Computed values

| Compound | System | Method | Remark | Energy to release F to an interstitial site 6.3 Å into amorphous InGaZnO4, Fermi level at the VBM of amorphous InGaZnO4 [eV] | Binding energy relative to interstitial F 6.3 Å into amorphous InGaZnO4, bound positive, midgap Fermi level of amorphous InGaZnO4 [eV] |
|---|---|---|---|---|---|
| defect complex of an oxygen vacancy and an added fluorine atom near the a-Al2O3/a-InGaZnO4 heterointerface | z = 1.6 Å into amorphous InGaZnO4, with z = 0 at interface 2 | HSE | one site in one model; includes a wider rearrangement of the stack; a lower structure may be missing; not checked against measurements | 1.39 | 1.39 |